Relaxed structures from a DFT study of SiHCl3 adsorbed on Si-terminated tetragonal MoSi2(112) precovered with 3.6 (Cp) per nm²

They can include metastable forms and reference structures, such as a clean host or a free molecule. Learned potentials proposed many of the starting structures, and made any amorphous part.

A slab (C30Cl3H31Mo32Si81), relaxed in rev-vdW-DF2 with the first 64 atoms held:
177
Lattice="12.8556 0 0 -0.0108 12.8556 0 0 0 30" pbc="T T F"
Si 0.033 0.033 6
Si 6.461 0.033 6
Si 3.244 3.247 6
Si 9.672 3.247 6
Si 0.028 6.461 6
Si 6.456 6.461 6
Si 3.239 9.675 6
Si 9.667 9.675 6
Si 4.03 0.817 6.673
Si 10.458 0.817 6.673
Si 0.814 4.031 6.673
Si 7.242 4.031 6.673
Si 4.025 7.245 6.673
Si 10.453 7.245 6.673
Si 0.808 10.459 6.673
Si 7.236 10.459 6.673
Mo 1.63 1.631 7.321
Mo 8.058 1.631 7.321
Mo 4.841 4.845 7.321
Mo 11.269 4.845 7.321
Mo 1.624 8.059 7.321
Mo 8.052 8.059 7.321
Mo 4.836 11.273 7.321
Mo 11.263 11.273 7.321
Si 5.657 2.445 7.968
Si 12.085 2.445 7.968
Si 2.44 5.659 7.968
Si 8.868 5.659 7.968
Si 5.652 8.873 7.968
Si 12.079 8.873 7.968
Si 2.435 12.087 7.968
Si 8.863 12.087 7.968
Si 0.015 0.015 8.641
Si 6.443 0.015 8.641
Si 3.226 3.229 8.641
Si 9.654 3.229 8.641
Si 0.01 6.443 8.641
Si 6.438 6.443 8.641
Si 3.221 9.657 8.641
Si 9.649 9.657 8.641
Mo 4.042 0.829 9.289
Mo 10.47 0.829 9.289
Mo 0.826 4.043 9.289
Mo 7.253 4.043 9.289
Mo 4.037 7.257 9.289
Mo 10.465 7.257 9.289
Mo 0.82 10.471 9.289
Mo 7.248 10.471 9.289
Si 1.642 1.643 9.937
Si 8.069 1.643 9.937
Si 4.853 4.857 9.937
Si 11.281 4.857 9.937
Si 1.636 8.071 9.937
Si 8.064 8.071 9.937
Si 4.847 11.285 9.937
Si 11.275 11.285 9.937
Si 5.639 2.427 10.609
Si 12.066 2.427 10.609
Si 2.422 5.641 10.609
Si 8.85 5.641 10.609
Si 5.633 8.855 10.609
Si 12.061 8.855 10.609
Si 2.417 12.069 10.609
Si 8.845 12.069 10.609
Mo 0.015 0.022 11.243
Mo 3.224 3.229 11.242
Mo 0.01 6.452 11.243
Mo 3.223 9.655 11.245
Mo 6.439 0.014 11.26
Mo 9.661 3.224 11.267
Mo 6.435 6.442 11.256
Mo 9.656 9.656 11.266
Si 0.808 4.02 11.844
Si 0.801 10.451 11.837
Si 4.028 0.809 11.859
Si 10.454 0.816 11.867
Si 7.234 4.027 11.867
Si 4.021 7.242 11.857
Si 10.447 7.244 11.862
Si 7.233 10.456 11.871
Si 1.645 1.624 12.743
Si 1.645 8.054 12.744
Si 8.053 1.628 12.763
Si 4.849 4.848 12.757
Si 11.26 4.859 12.753
Si 8.055 8.068 12.769
Si 4.836 11.274 12.765
Si 11.26 11.286 12.754
Mo 5.626 2.418 13.13
Mo 2.404 5.62 13.141
Mo 8.838 5.636 13.135
Mo 5.626 8.844 13.135
Mo 2.395 12.041 13.135
Mo 8.835 12.065 13.141
Mo 12.053 2.41 13.176
Mo 12.048 8.839 13.17
Si 0.028 0.032 13.843
Si 3.261 3.25 13.826
Si 0.007 6.476 13.833
Si 6.471 6.466 13.846
Si 6.443 0.054 13.859
Si 9.659 3.243 13.864
Si 3.274 9.644 13.851
Si 9.649 9.688 13.871
Si 0.745 4.044 14.302
Si 0.816 10.392 14.284
Si 4.043 7.16 14.444
Si 10.451 0.723 14.483
Si 3.893 0.853 14.451
Si 7.211 3.987 14.464
Si 10.396 7.214 14.47
Si 7.147 10.489 14.469
H 1.568 7.705 16.113
H 2.314 1.011 16.203
C 3.402 0.855 16.341
H 10.823 4.793 16.294
C 10.656 0.642 16.447
H 5.858 4.04 16.447
C 6.962 3.995 16.402
C 3.728 7.015 16.384
C 10.524 7.048 16.406
C 6.982 10.455 16.407
H 11.12 11.271 16.413
H 3.572 5.928 16.482
H 5.882 10.381 16.493
H 7.227 1.754 16.642
C 2.533 7.873 16.586
H 7.514 8.257 16.603
H 3.409 11.446 16.613
C 11.198 5.746 16.662
H 9.464 7.071 16.706
C 11.46 12.278 16.654
H 9.611 0.608 16.786
C 11.505 1.741 16.946
C 7.7 9.272 16.945
C 7.536 2.746 16.963
H 11.202 2.785 16.972
H 4.004 2.945 16.999
H 7.462 6.133 16.988
C 3.737 12.416 16.984
H 7.231 12.624 17.028
C 7.647 5.074 17.148
C 11.38 8.039 17.098
H 11.182 9.108 17.12
C 4.061 1.873 17.186
C 7.562 11.596 17.151
C 12.681 12.648 17.156
C 12.71 1.228 17.341
C 4.759 7.614 17.253
C 12.318 5.971 17.408
H 5.747 7.194 17.407
C 2.871 8.897 17.428
H 0.658 11.98 17.38
H 0.695 1.798 17.738
H 0.171 5.211 17.739
C 12.419 7.391 17.694
H 2.211 9.705 17.745
C 4.248 8.733 17.844
C 8.464 3.074 17.907
C 8.591 9.687 17.89
C 8.53 4.52 18.025
C 8.505 11.131 18.017
H 2.467 4.627 18.093
C 4.534 12.667 18.061
C 4.741 1.245 18.186
H 0.355 7.849 18.282
H 9.068 2.377 18.487
H 9.263 9.051 18.463
H 4.784 9.39 18.529
H 9.199 5.061 18.694
H 9.109 11.731 18.698
H 4.979 11.923 18.721
H 5.348 1.728 18.951
Si 2.922 4.695 19.498
Cl 4.965 4.684 19.545
Cl 2.227 6.418 20.347
Cl 2.175 3.083 20.51

A slab (C30Cl3H31Mo32Si81), relaxed in rev-vdW-DF2 with the first 64 atoms held:
177
Lattice="12.8556 0 0 -0.0108 12.8556 0 0 0 30" pbc="T T F"
Si 0.033 0.033 6
Si 6.461 0.033 6
Si 3.244 3.247 6
Si 9.672 3.247 6
Si 0.028 6.461 6
Si 6.456 6.461 6
Si 3.239 9.675 6
Si 9.667 9.675 6
Si 4.03 0.817 6.673
Si 10.458 0.817 6.673
Si 0.814 4.031 6.673
Si 7.242 4.031 6.673
Si 4.025 7.245 6.673
Si 10.453 7.245 6.673
Si 0.808 10.459 6.673
Si 7.236 10.459 6.673
Mo 1.63 1.631 7.321
Mo 8.058 1.631 7.321
Mo 4.841 4.845 7.321
Mo 11.269 4.845 7.321
Mo 1.624 8.059 7.321
Mo 8.052 8.059 7.321
Mo 4.836 11.273 7.321
Mo 11.263 11.273 7.321
Si 5.657 2.445 7.968
Si 12.085 2.445 7.968
Si 2.44 5.659 7.968
Si 8.868 5.659 7.968
Si 5.652 8.873 7.968
Si 12.079 8.873 7.968
Si 2.435 12.087 7.968
Si 8.863 12.087 7.968
Si 0.015 0.015 8.641
Si 6.443 0.015 8.641
Si 3.226 3.229 8.641
Si 9.654 3.229 8.641
Si 0.01 6.443 8.641
Si 6.438 6.443 8.641
Si 3.221 9.657 8.641
Si 9.649 9.657 8.641
Mo 4.042 0.829 9.289
Mo 10.47 0.829 9.289
Mo 0.826 4.043 9.289
Mo 7.253 4.043 9.289
Mo 4.037 7.257 9.289
Mo 10.465 7.257 9.289
Mo 0.82 10.471 9.289
Mo 7.248 10.471 9.289
Si 1.642 1.643 9.937
Si 8.069 1.643 9.937
Si 4.853 4.857 9.937
Si 11.281 4.857 9.937
Si 1.636 8.071 9.937
Si 8.064 8.071 9.937
Si 4.847 11.285 9.937
Si 11.275 11.285 9.937
Si 5.639 2.427 10.609
Si 12.066 2.427 10.609
Si 2.422 5.641 10.609
Si 8.85 5.641 10.609
Si 5.633 8.855 10.609
Si 12.061 8.855 10.609
Si 2.417 12.069 10.609
Si 8.845 12.069 10.609
Mo 0.015 0.023 11.241
Mo 3.226 3.226 11.245
Mo 0.009 6.451 11.242
Mo 3.221 9.654 11.246
Mo 6.441 0.014 11.261
Mo 9.661 3.227 11.268
Mo 6.436 6.442 11.262
Mo 9.656 9.655 11.269
Si 0.803 4.024 11.835
Si 0.797 10.454 11.836
Si 4.029 0.811 11.861
Si 10.457 0.812 11.864
Si 7.235 4.032 11.871
Si 4.023 7.24 11.862
Si 10.451 7.241 11.865
Si 7.23 10.459 11.871
Si 1.647 1.618 12.735
Si 8.053 1.63 12.748
Si 1.643 8.046 12.735
Si 4.846 4.844 12.763
Si 11.266 4.858 12.758
Si 8.049 8.059 12.751
Si 4.84 11.273 12.765
Si 11.262 11.287 12.763
Mo 5.633 2.418 13.133
Mo 2.403 5.615 13.131
Mo 8.84 5.64 13.144
Mo 5.628 8.845 13.135
Mo 2.398 12.044 13.132
Mo 8.834 12.068 13.144
Mo 12.053 2.408 13.171
Mo 12.048 8.836 13.171
Si 0.033 0.035 13.846
Si 3.279 3.219 13.831
Si 0.027 6.464 13.843
Si 3.278 9.643 13.835
Si 6.463 0.037 13.861
Si 9.663 3.245 13.864
Si 6.462 6.464 13.863
Si 9.658 9.674 13.866
Si 0.821 3.973 14.28
Si 0.835 10.383 14.281
Si 4.001 0.757 14.457
Si 10.435 0.752 14.475
Si 7.235 3.967 14.468
Si 4.014 7.157 14.458
Si 10.435 7.175 14.479
Si 7.223 10.404 14.47
H 2.454 0.975 16.231
H 2.492 7.481 16.252
C 3.526 0.733 16.356
C 10.714 0.691 16.448
C 7.048 4.011 16.406
H 11.21 4.899 16.419
C 3.542 7.148 16.36
C 10.703 7.115 16.439
C 7.057 10.452 16.412
H 11.29 11.352 16.4
H 5.954 4.14 16.48
H 3.187 4.9 16.543
H 5.961 10.56 16.499
C 11.543 5.913 16.634
H 3.353 11.321 16.567
C 11.592 12.378 16.598
H 7.183 1.764 16.709
H 7.257 8.212 16.73
H 9.686 0.61 16.822
H 9.673 7.074 16.817
C 11.533 1.837 16.872
H 11.169 2.86 16.917
C 3.684 5.785 16.941
H 7.66 6.132 16.928
C 11.552 8.233 16.887
H 11.231 9.271 16.907
H 7.62 12.592 16.91
C 7.566 2.745 16.983
C 7.616 9.205 16.991
C 3.766 12.251 16.959
C 12.835 12.821 16.988
H 4.27 2.752 17.096
C 7.818 5.068 17.096
C 12.776 6.308 17.09
H 4.475 9.081 17.113
C 7.809 11.535 17.082
H 0.859 12.197 17.147
C 12.797 1.4 17.162
C 4.253 1.673 17.238
C 12.778 7.745 17.248
C 4.368 8.005 17.239
H 0.767 5.654 17.301
H 0.78 2.022 17.477
H 0.767 8.337 17.604
C 8.541 3.044 17.888
C 8.599 9.536 17.877
C 8.718 10.982 17.933
C 8.698 4.486 17.958
C 4.529 5.852 18.008
C 4.578 12.407 18.042
C 4.886 0.962 18.215
C 4.958 7.227 18.19
H 9.116 2.328 18.476
H 9.206 8.843 18.459
H 4.849 5.016 18.63
H 9.414 5.004 18.597
H 9.431 11.52 18.558
H 4.959 11.61 18.682
H 5.525 1.375 18.995
H 5.649 7.569 18.96
H 11.521 0.313 19.741
Cl 12.199 10.346 19.795
Cl 1.522 0.002 20.184
Si 12.429 12.27 20.467
Cl 11.991 12.327 22.465

A slab (C30Cl3H31Mo32Si81), relaxed in rev-vdW-DF2 with the first 64 atoms held:
177
Lattice="12.8556 0 0 -0.0108 12.8556 0 0 0 30" pbc="T T F"
Si 0.033 0.033 6
Si 6.461 0.033 6
Si 3.244 3.247 6
Si 9.672 3.247 6
Si 0.028 6.461 6
Si 6.456 6.461 6
Si 3.239 9.675 6
Si 9.667 9.675 6
Si 4.03 0.817 6.673
Si 10.458 0.817 6.673
Si 0.814 4.031 6.673
Si 7.242 4.031 6.673
Si 4.025 7.245 6.673
Si 10.453 7.245 6.673
Si 0.808 10.459 6.673
Si 7.236 10.459 6.673
Mo 1.63 1.631 7.321
Mo 8.058 1.631 7.321
Mo 4.841 4.845 7.321
Mo 11.269 4.845 7.321
Mo 1.624 8.059 7.321
Mo 8.052 8.059 7.321
Mo 4.836 11.273 7.321
Mo 11.263 11.273 7.321
Si 5.657 2.445 7.968
Si 12.085 2.445 7.968
Si 2.44 5.659 7.968
Si 8.868 5.659 7.968
Si 5.652 8.873 7.968
Si 12.079 8.873 7.968
Si 2.435 12.087 7.968
Si 8.863 12.087 7.968
Si 0.015 0.015 8.641
Si 6.443 0.015 8.641
Si 3.226 3.229 8.641
Si 9.654 3.229 8.641
Si 0.01 6.443 8.641
Si 6.438 6.443 8.641
Si 3.221 9.657 8.641
Si 9.649 9.657 8.641
Mo 4.042 0.829 9.289
Mo 10.47 0.829 9.289
Mo 0.826 4.043 9.289
Mo 7.253 4.043 9.289
Mo 4.037 7.257 9.289
Mo 10.465 7.257 9.289
Mo 0.82 10.471 9.289
Mo 7.248 10.471 9.289
Si 1.642 1.643 9.937
Si 8.069 1.643 9.937
Si 4.853 4.857 9.937
Si 11.281 4.857 9.937
Si 1.636 8.071 9.937
Si 8.064 8.071 9.937
Si 4.847 11.285 9.937
Si 11.275 11.285 9.937
Si 5.639 2.427 10.609
Si 12.066 2.427 10.609
Si 2.422 5.641 10.609
Si 8.85 5.641 10.609
Si 5.633 8.855 10.609
Si 12.061 8.855 10.609
Si 2.417 12.069 10.609
Si 8.845 12.069 10.609
Mo 0.015 0.024 11.242
Mo 3.226 3.226 11.246
Mo 0.01 6.451 11.241
Mo 3.221 9.654 11.245
Mo 6.441 0.014 11.262
Mo 9.661 3.227 11.267
Mo 6.436 6.442 11.262
Mo 9.656 9.655 11.269
Si 0.803 4.025 11.835
Si 0.797 10.454 11.838
Si 4.027 0.812 11.861
Si 10.458 0.811 11.864
Si 7.234 4.033 11.871
Si 4.024 7.239 11.861
Si 10.45 7.241 11.865
Si 7.23 10.46 11.871
Si 1.647 1.617 12.737
Si 8.052 1.63 12.743
Si 1.642 8.046 12.734
Si 4.846 4.845 12.766
Si 11.266 4.857 12.757
Si 8.05 8.058 12.752
Si 4.84 11.273 12.765
Si 11.262 11.289 12.765
Mo 5.633 2.417 13.133
Mo 2.403 5.615 13.132
Mo 8.841 5.639 13.144
Mo 5.627 8.845 13.134
Mo 2.396 12.044 13.132
Mo 8.834 12.068 13.145
Mo 12.051 2.409 13.17
Mo 12.048 8.835 13.172
Si 3.283 3.215 13.836
Si 0.03 6.459 13.84
Si 3.273 9.646 13.831
Si 0.028 0.042 13.854
Si 6.468 0.034 13.862
Si 9.658 3.247 13.861
Si 6.459 6.465 13.862
Si 9.663 9.672 13.867
Si 0.832 3.961 14.279
Si 0.819 10.399 14.283
Si 4.027 0.731 14.456
Si 10.413 0.776 14.475
Si 7.227 3.973 14.469
Si 3.995 7.181 14.455
Si 10.451 7.155 14.479
Si 7.237 10.386 14.47
H 2.499 1.014 16.242
H 2.449 7.436 16.23
C 3.551 0.694 16.358
C 10.698 0.712 16.447
C 7.034 4.019 16.405
H 11.178 4.872 16.411
C 10.715 7.097 16.441
C 3.517 7.174 16.354
C 7.068 10.436 16.411
H 11.399 11.408 16.398
H 5.941 4.174 16.471
H 5.973 10.544 16.499
H 3.241 11.289 16.477
H 3.307 4.912 16.581
C 11.53 5.877 16.632
C 11.643 12.452 16.591
H 7.119 1.769 16.716
H 7.256 8.195 16.73
H 9.679 0.574 16.826
H 9.684 7.077 16.818
C 11.452 1.903 16.869
H 11.027 2.901 16.919
H 7.684 6.127 16.932
C 11.588 8.197 16.889
H 11.287 9.242 16.912
C 3.7 12.177 16.914
H 7.646 12.573 16.902
C 0.014 0.114 16.975
C 7.516 2.743 16.993
C 3.742 5.835 16.965
C 7.626 9.185 16.985
C 7.816 5.061 17.104
C 12.772 6.245 17.084
H 4.317 9.18 17.07
C 7.831 11.514 17.074
H 0.923 12.404 17.113
C 12.74 1.54 17.156
H 4.423 2.63 17.178
C 12.804 7.682 17.244
C 4.277 8.102 17.221
C 4.335 1.549 17.277
H 0.752 5.575 17.291
H 0.689 2.209 17.466
H 0.813 8.25 17.588
C 8.482 3.023 17.913
C 8.621 9.512 17.859
C 8.75 10.957 17.913
C 8.671 4.462 17.981
C 4.571 5.98 18.037
C 4.515 12.239 18.005
C 4.914 0.764 18.23
C 4.905 7.385 18.194
H 1.329 10.5 18.255
H 9.229 8.815 18.435
H 9.034 2.297 18.51
H 9.474 11.492 18.528
H 9.387 4.966 18.63
H 4.84 11.397 18.616
H 4.942 5.179 18.676
H 5.573 1.105 19.027
H 5.563 7.788 18.963
Si 1.097 10.656 19.705
Cl 11.975 10.316 20.115
Cl 1.593 12.545 20.298
Cl 2.249 9.29 20.696

A slab (C30Cl3H31Mo32Si81), relaxed in rev-vdW-DF2 with the first 64 atoms held:
177
Lattice="12.8556 0 0 -0.0108 12.8556 0 0 0 30" pbc="T T F"
Si 0.033 0.033 6
Si 6.461 0.033 6
Si 3.244 3.247 6
Si 9.672 3.247 6
Si 0.028 6.461 6
Si 6.456 6.461 6
Si 3.239 9.675 6
Si 9.667 9.675 6
Si 4.03 0.817 6.673
Si 10.458 0.817 6.673
Si 0.814 4.031 6.673
Si 7.242 4.031 6.673
Si 4.025 7.245 6.673
Si 10.453 7.245 6.673
Si 0.808 10.459 6.673
Si 7.236 10.459 6.673
Mo 1.63 1.631 7.321
Mo 8.058 1.631 7.321
Mo 4.841 4.845 7.321
Mo 11.269 4.845 7.321
Mo 1.624 8.059 7.321
Mo 8.052 8.059 7.321
Mo 4.836 11.273 7.321
Mo 11.263 11.273 7.321
Si 5.657 2.445 7.968
Si 12.085 2.445 7.968
Si 2.44 5.659 7.968
Si 8.868 5.659 7.968
Si 5.652 8.873 7.968
Si 12.079 8.873 7.968
Si 2.435 12.087 7.968
Si 8.863 12.087 7.968
Si 0.015 0.015 8.641
Si 6.443 0.015 8.641
Si 3.226 3.229 8.641
Si 9.654 3.229 8.641
Si 0.01 6.443 8.641
Si 6.438 6.443 8.641
Si 3.221 9.657 8.641
Si 9.649 9.657 8.641
Mo 4.042 0.829 9.289
Mo 10.47 0.829 9.289
Mo 0.826 4.043 9.289
Mo 7.253 4.043 9.289
Mo 4.037 7.257 9.289
Mo 10.465 7.257 9.289
Mo 0.82 10.471 9.289
Mo 7.248 10.471 9.289
Si 1.642 1.643 9.937
Si 8.069 1.643 9.937
Si 4.853 4.857 9.937
Si 11.281 4.857 9.937
Si 1.636 8.071 9.937
Si 8.064 8.071 9.937
Si 4.847 11.285 9.937
Si 11.275 11.285 9.937
Si 5.639 2.427 10.609
Si 12.066 2.427 10.609
Si 2.422 5.641 10.609
Si 8.85 5.641 10.609
Si 5.633 8.855 10.609
Si 12.061 8.855 10.609
Si 2.417 12.069 10.609
Si 8.845 12.069 10.609
Mo 0.015 0.023 11.242
Mo 3.226 3.227 11.243
Mo 0.009 6.452 11.244
Mo 3.222 9.654 11.248
Mo 6.441 0.015 11.261
Mo 9.662 3.227 11.268
Mo 6.435 6.442 11.262
Mo 9.655 9.656 11.266
Si 0.804 4.025 11.836
Si 0.797 10.453 11.836
Si 4.03 0.81 11.859
Si 10.457 0.813 11.865
Si 7.235 4.031 11.87
Si 4.021 7.243 11.863
Si 10.451 7.241 11.864
Si 7.229 10.462 11.873
Si 1.647 1.619 12.733
Si 1.642 8.046 12.741
Si 8.047 8.059 12.741
Si 8.054 1.629 12.75
Si 4.847 4.844 12.758
Si 11.265 4.86 12.758
Si 4.84 11.274 12.771
Si 11.262 11.287 12.761
Mo 5.632 2.419 13.132
Mo 2.402 5.615 13.133
Mo 8.838 5.639 13.143
Mo 5.63 8.845 13.137
Mo 2.399 12.046 13.132
Mo 8.837 12.069 13.143
Mo 12.054 2.409 13.17
Mo 12.045 8.838 13.17
Si 0.035 0.036 13.847
Si 3.275 3.226 13.827
Si 3.282 9.641 13.841
Si 6.46 0.04 13.862
Si 9.666 3.243 13.863
Si 0.022 6.472 13.854
Si 6.47 6.462 13.862
Si 9.655 9.675 13.858
Si 0.809 3.983 14.279
Si 0.835 10.39 14.281
Si 3.973 0.791 14.45
Si 10.452 0.741 14.481
Si 7.24 3.956 14.468
Si 4.049 7.118 14.456
Si 10.413 7.188 14.471
Si 7.229 10.407 14.473
H 2.404 0.925 16.22
C 3.491 0.769 16.346
H 2.604 7.577 16.289
C 10.727 0.717 16.442
C 7.055 4.015 16.404
C 3.611 7.124 16.37
C 10.68 7.168 16.441
C 7.073 10.475 16.416
H 5.96 4.137 16.485
H 11.349 4.997 16.505
H 5.978 10.601 16.502
H 11.322 11.381 16.47
H 3.002 4.932 16.553
H 3.511 11.355 16.579
H 7.202 1.774 16.736
C 11.613 6.043 16.65
C 11.609 12.412 16.659
H 9.701 0.638 16.823
H 9.657 7.067 16.822
H 7.253 8.235 16.77
C 11.455 8.363 16.805
H 11.054 9.372 16.789
C 11.527 1.878 16.871
H 11.159 2.901 16.867
C 3.605 5.75 16.945
H 7.665 6.144 16.889
H 7.655 12.616 16.887
C 7.584 2.76 16.993
H 4.086 2.851 17.039
C 12.833 6.549 17.027
C 7.61 9.231 17.025
C 3.848 12.321 16.96
C 12.833 0.013 17.111
C 7.827 5.084 17.073
C 12.733 7.987 17.117
H 4.795 8.922 17.099
C 7.828 11.56 17.081
C 12.773 1.452 17.244
C 4.157 1.777 17.2
H 0.877 5.97 17.234
C 4.552 7.871 17.233
H 0.837 12.253 17.34
H 0.694 8.662 17.37
H 0.737 2.085 17.585
C 8.565 3.073 17.886
C 8.719 4.516 17.935
C 8.576 9.566 17.926
C 4.471 5.712 17.996
C 8.712 11.012 17.962
C 4.67 12.557 18.023
C 4.862 1.134 18.173
C 5.066 7.025 18.171
H 2.644 9.685 18.303
H 9.149 2.368 18.478
H 9.164 8.873 18.528
H 4.696 4.842 18.614
H 9.438 5.045 18.561
H 9.417 11.554 18.592
H 5.138 11.805 18.657
H 5.483 1.606 18.934
H 5.807 7.28 18.927
Si 2.474 9.502 19.757
Cl 1.874 7.591 20.155
Cl 1.049 10.819 20.41
Cl 4.243 9.867 20.719

A slab (C30Cl3H31Mo32Si81), relaxed in rev-vdW-DF2 with the first 64 atoms held:
177
Lattice="12.8556 0 0 -0.0108 12.8556 0 0 0 30" pbc="T T F"
Si 0.033 0.033 6
Si 6.461 0.033 6
Si 3.244 3.247 6
Si 9.672 3.247 6
Si 0.028 6.461 6
Si 6.456 6.461 6
Si 3.239 9.675 6
Si 9.667 9.675 6
Si 4.03 0.817 6.672
Si 10.458 0.817 6.672
Si 0.814 4.031 6.672
Si 7.242 4.031 6.672
Si 4.025 7.245 6.672
Si 10.453 7.245 6.672
Si 0.808 10.459 6.672
Si 7.236 10.459 6.672
Mo 1.63 1.631 7.32
Mo 8.058 1.631 7.32
Mo 4.841 4.845 7.32
Mo 11.269 4.845 7.32
Mo 1.624 8.059 7.32
Mo 8.052 8.059 7.32
Mo 4.836 11.273 7.32
Mo 11.263 11.273 7.32
Si 5.657 2.445 7.968
Si 12.085 2.445 7.968
Si 2.44 5.659 7.968
Si 8.868 5.659 7.968
Si 5.652 8.873 7.968
Si 12.079 8.873 7.968
Si 2.435 12.087 7.968
Si 8.863 12.087 7.968
Si 0.015 0.015 8.641
Si 6.443 0.015 8.641
Si 3.226 3.229 8.641
Si 9.654 3.229 8.641
Si 0.01 6.443 8.641
Si 6.438 6.443 8.641
Si 3.221 9.657 8.641
Si 9.649 9.657 8.641
Mo 4.042 0.829 9.289
Mo 10.47 0.829 9.289
Mo 0.826 4.043 9.289
Mo 7.253 4.043 9.289
Mo 4.037 7.257 9.289
Mo 10.465 7.257 9.289
Mo 0.82 10.471 9.289
Mo 7.248 10.471 9.289
Si 1.642 1.643 9.937
Si 8.069 1.643 9.937
Si 4.853 4.857 9.937
Si 11.281 4.857 9.937
Si 1.636 8.071 9.937
Si 8.064 8.071 9.937
Si 4.848 11.285 9.937
Si 11.275 11.285 9.937
Si 5.639 2.427 10.609
Si 12.066 2.427 10.609
Si 2.422 5.641 10.609
Si 8.85 5.641 10.609
Si 5.633 8.855 10.609
Si 12.061 8.855 10.609
Si 2.417 12.068 10.609
Si 8.844 12.068 10.609
Mo 0.015 0.024 11.244
Mo 3.227 3.226 11.248
Mo 0.01 6.451 11.242
Mo 3.221 9.655 11.244
Mo 6.441 0.014 11.262
Mo 9.661 3.228 11.267
Mo 6.436 6.442 11.261
Mo 9.656 9.655 11.268
Si 0.803 4.026 11.837
Si 0.798 10.453 11.836
Si 4.026 0.815 11.863
Si 10.456 0.814 11.864
Si 7.235 4.034 11.872
Si 4.025 7.238 11.859
Si 10.452 7.241 11.865
Si 7.23 10.459 11.87
Si 1.647 1.618 12.739
Si 8.053 1.631 12.743
Si 1.642 8.047 12.734
Si 4.845 4.846 12.771
Si 11.268 4.859 12.761
Si 8.049 8.057 12.75
Si 4.841 11.272 12.758
Si 11.26 11.287 12.758
Mo 5.635 2.417 13.137
Mo 2.404 5.618 13.131
Mo 8.842 5.641 13.143
Mo 5.627 8.847 13.133
Mo 2.397 12.042 13.132
Mo 8.833 12.067 13.143
Mo 12.051 2.41 13.171
Mo 12.048 8.837 13.171
Si 3.287 3.212 13.84
Si 0.031 6.462 13.846
Si 3.271 9.652 13.828
Si 0.03 0.042 13.852
Si 6.475 0.033 13.861
Si 9.661 3.247 13.86
Si 6.455 6.467 13.862
Si 9.661 9.67 13.863
Si 0.843 3.959 14.281
Si 0.809 10.405 14.28
Si 4.055 0.688 14.455
Si 10.426 0.755 14.473
Si 7.234 3.979 14.472
Si 3.973 7.211 14.451
Si 10.449 7.165 14.481
Si 7.238 10.381 14.467
H 2.41 7.39 16.225
H 2.593 1.119 16.281
C 3.491 7.188 16.349
C 3.61 0.689 16.366
C 10.695 0.727 16.441
C 7.074 4.042 16.413
C 10.719 7.135 16.443
C 7.053 10.444 16.404
H 5.979 4.168 16.497
H 11.315 4.941 16.462
H 5.958 10.574 16.482
H 11.331 11.405 16.492
H 3.427 4.916 16.551
H 3.041 11.339 16.561
C 11.605 12.447 16.647
C 11.606 5.97 16.658
H 7.186 8.202 16.735
H 9.67 0.635 16.822
H 7.252 1.801 16.754
C 11.481 1.913 16.818
H 11.09 2.926 16.808
H 9.691 7.059 16.821
C 3.802 5.861 16.945
H 7.657 6.18 16.898
C 11.522 8.291 16.879
H 11.157 9.315 16.879
C 3.625 12.174 16.948
H 7.672 12.569 16.892
C 12.839 0.083 17.036
C 7.611 2.794 17.014
C 7.572 9.185 16.994
C 12.753 1.521 17.136
H 4.751 2.519 17.086
C 7.83 5.122 17.085
C 12.819 6.42 17.115
H 4.173 9.234 17.072
C 7.829 11.509 17.075
C 4.532 1.463 17.227
C 4.198 8.155 17.216
H 0.865 12.348 17.242
H 0.832 5.801 17.344
C 12.764 7.859 17.254
H 0.719 2.184 17.403
H 0.73 8.487 17.601
C 8.579 3.123 17.915
C 8.554 9.493 17.889
C 8.715 10.936 17.938
C 8.716 4.568 17.96
C 4.633 6.048 18.011
C 4.49 12.161 18.001
C 5.065 0.633 18.169
C 4.876 7.469 18.18
H 2.647 3.265 18.38
H 9.167 2.426 18.513
H 9.133 8.785 18.481
H 9.421 5.106 18.593
H 5.068 5.269 18.636
H 4.736 11.3 18.623
H 9.436 11.46 18.566
H 5.801 0.909 18.924
H 5.516 7.904 18.948
Si 2.518 3.072 19.837
Cl 1.869 1.176 20.232
Cl 1.162 4.429 20.549
Cl 4.325 3.371 20.749
